Calculated properties

r2SCAN+rVV10 gives a surface Ga atom (bonded to 3 As, and to C of the adsorbate; 0.1 Å below the adsorbate-free surface's top heavy atom) beside reacted GaMe3 (split into C2H6Ga (on As) and CH3 (on Ga)) on bare GaAs(110) (coverage 0.74 per nm²) (remark: other products may be lower) a Ga-As bond length (min) of 2.45 Å, a maximum bond distance r_max(Ga–As) of 2.55 Å and a d(Ga–C_ads) of 1.97 Å.